Calculated properties

DFT (LDA) run on Ga2AlP3 (space group Cm), neutral Ga vacancy, 30-atom cell (remark: doubtful: the moment doesn't fit the electron count, so bands are partly filled on this k-mesh) finished: total magnetization of the cell = 1.361 μ_B, largest atomic spin magnetic moment = 0.339 μ_B
r²SCAN+rVV10 run on Mn2Y2O7 (space group #227), neutral Y vacancy, 44-atom supercell finished: total magnetization of the cell = 21 μ_B, largest atomic spin magnetic moment = 2.569 μ_B
DFT (r2SCAN) run on Au2BaO4 (space group #88), neutral Au vacancy, 28-atom supercell finished: total magnetization of the cell = 3 μ_B, largest atomic spin magnetic moment = 0.520 μ_B
PBE+D3 run on RbKBrI (space group P4/mmm), Ba substituting for Rb, 12.5% Ba (remark: doubtful) finished: total magnetization of the cell = 0.000 μ_B, largest atomic spin magnetic moment = 0.000 μ_B
AM05 run on In2GaAlSb4 (space group P1), neutral Al vacancy, 32-atom cell (remark: doubtful) finished: total magnetization of the cell = 0.089 μ_B, largest atomic spin magnetic moment = 0.025 μ_B
revPBE+D3(BJ) run on ordered Mg0.25Zn0.75O (space group #115), substitutional N on the O site (next to 4 Zn), 1 out of 16 (remark: doubtful) finished: total magnetization of the cell = 0.333 μ_B, largest atomic spin magnetic moment = 0.158 μ_B
AM05 run on K2TaNbO6 (space group Fm-3m), neutral K vacancy, 40-atom cell (remark: doubtful) finished: total magnetization of the cell = 0.001 μ_B, largest atomic spin magnetic moment = 0.000 μ_B
DFT-PBEsol run on TlPbPS4 (space group Pnma), Si substituting for P, 1 in 4 (remark: doubtful) finished: total magnetization of the cell = 0.335 μ_B, largest atomic spin magnetic moment = 0.068 μ_B